DFT (r2SCAN) predicts that an O atom (bonded to 1 In, 1 Ga and 2 Zn; to 1 In, 1 Ga and 1 Zn without the defect; 3.92 Å from the defect) at interstitial H (charge +1; as a hydroxyl; nearest metals Zn at 2.2 Å, In at 2.6 Å, Ga at 2.7 Å, In at 2.8 Å and Ga at 2.9 Å) in amorphous InGaZnO₄ (remark: such values missed their lab check; a learned potential made the glass) has a quadrupole coupling C_Q of ¹⁷O of 2.88 MHz and a field-gradient asymmetry η of 0.79.